DFT results

- tetragonal Cs₂MnCl₅Br [I4mm, tetragonal], up-up-down spin configuration: r2SCAN maximum atom-resolved spin moment 3.034 μ_B, relative total energy (ferromagnetic start = 0) -1.662 meV per Mn atom
- orthorhombic MnGa₂BiO₈ [Cmmm, orthorhombic]: r2SCAN+rVV10 total magnetic moment per atom 0.17 μB per atom
- tetragonal Fe₆GaTl [P4/mmm, tetragonal], (001)-plane biaxial strain: -0.75%: HSE06 total magnetic moment per atom 2.08 μB per atom
- tetragonal TiCoIrAl [P4₂22, tetragonal]: PBEsol formation energy -0.75 eV/atom
- monoclinic Ta₅Pd [C2/m, monoclinic]: EAM (force field) bulk modulus B0 179 GPa
- orthorhombic Sc₂IrCoGa₄ [Amm2, orthorhombic], (001)-plane biaxial strain: +2%: BLYP (remark: doubtful: the average over energy may be far from the value at the Fermi level itself, and can even change the other way) average DOS within approximately ±0.2 eV of the Fermi level 0.674 states/eV per atom
- rhombohedral Ta₃WSe₆ [R3, rhombohedral]: r2SCAN (remark: doubtful: it includes the strain energy of another functional's geometry) formation energy -0.51 eV/atom
- monoclinic Fe₂Al₉ [P2₁/c, monoclinic]: rSCAN average DOS within approximately ±0.4 eV of the Fermi level 0.437 states/eV per atom
- tetragonal Pd₅Cu₄ [I4/mmm, tetragonal], (100)-plane biaxial strain: -1%: PBEsol average DOS within approximately ±0.2 eV of the Fermi level 0.790 states/eV per atom, strain energy 2.294 meV per atom, average of the two in-plane principal stresses (tension taken as positive) -2.793 GPa
- tetragonal Al₂GeO₂ [I4/mmm, tetragonal], with the lattice vectors of Sc₂GeO₂: BLYP average DOS within approximately ±0.2 eV of the Fermi level 0.320 states/eV per atom
- triclinic C₇H₆N₄O [P1̄, triclinic]: HSE06+D3(BJ) calculated bandgap energy 2.85 eV
- V4TaC5 [I4/m]: HISS calculated bandgap energy 0.00 eV
- rhombohedral Na₃VTe₄ [R3m, rhombohedral]: BEEF-vdW formation energy -0.59 eV/atom
- NaSbS2 [C2/m]: r2SCAN formation energy -0.79 eV/atom
- SrCF [C2/m]: PET-MAD-S 1.6 (machine-learned potential) V/N 17.7 Å³ per atom
- monoclinic In₃GaAs₃Sb [Cm, monoclinic]: PET-MAD-S 1.6+D3(BJ) (machine-learned potential) Voigt–Reuss–Hill shear modulus 25.60 GPa, Hill-averaged Young's modulus 66.38 GPa, ν_VRH 0.297, HV (empirical estimate) 3.865 GPa, longitudinal sound speed in the polycrystalline material 3.969 km s⁻¹, polycrystalline transverse sound velocity 2.134 km s⁻¹
- trigonal NaLiZnO₂ [P3m1, trigonal]: HSE06 electron effective mass m* 0.33 m0
- trigonal HgZn₅Se₂Te₄ [P3m1, trigonal]: r2SCAN electron effective mass m* 0.09 m0
- tetragonal FePt₄Zn [P4/mmm, tetragonal], (001)-plane biaxial strain: -1.5%: LDA average DOS within approximately ±0.2 eV of the Fermi level 0.655 states/eV per atom, electron spin polarization in an energy window around EF -1.35 %, maximum atom-resolved spin moment 2.782 μ_B, orbital contribution to the magnetic moment of the most magnetic element 0.046 μ_B, average of the two in-plane principal stresses (tension taken as positive) -5.415 GPa
- tetragonal Ta₅Mn₄Ir [P4/mmm, tetragonal]: r2SCAN Voigt–Reuss–Hill shear modulus 98.35 GPa, Hill-averaged Young's modulus 261.9 GPa, elastic stiffness coefficient c11 421.1 GPa, elastic stiffness coefficient c12 128.9 GPa, elastic stiffness coefficient c13 218.4 GPa, elastic stiffness coefficient c33 356.3 GPa
- orthorhombic La₂Rh₂PdGe₃ [Amm2, orthorhombic]: r2SCAN average DOS within approximately ±0.2 eV of the Fermi level 0.448 states/eV per atom
- Zr5Au3 [P4/mmm]: LDA calculated bandgap energy 0.00 eV
- hexagonal ScBiIn₂O₆ [P6̄m2, hexagonal], with the lattice vectors of YBiIn₂O₆: HSE06 calculated direct band gap 3.280 eV
- tetragonal KCdCl₂Br [P4/mmm, tetragonal]: r2SCAN (remark: doubtful) directionally averaged hole effective mass (harmonic mean) 0.564 m0